First-principles data

Al1 As3 Ga5 N3 in #157, (10-10) facet, 5.3 Å thick layer
functional: HISS
remark: doubtful: this k-mesh is coarse for a metal
electron affinity χ: 3.88 eV

Al2 Ba1 S4 in #97, (100) facet, 15.3 Å thick layer
functional: r2SCAN+D4
electron affinity χ: 2.52 eV

K1 Sc1 Se2 in #160, (11-20) facet, 13.8 Å thick layer
functional: mBEEF
electron affinity χ: 2.71 eV

H6 Pt1 Sr2 in #64, (110) facet, 10.2 Å thick layer
functional: N12-SX
electron affinity χ: 1.41 eV